First-principles data

Formula  Space group  Method  ΔH_f [eV/atom]
LiBa2CuAs2  Pmma  DFT (r2SCAN)  -1.03
ZrVP  I4/mmm  DFT (r2SCAN)  -1.21
HfTlPb  P4/nmm  DFT (r2SCAN)  0.06
KCaSb  P4/nmm  r2SCAN+rVV10  -0.97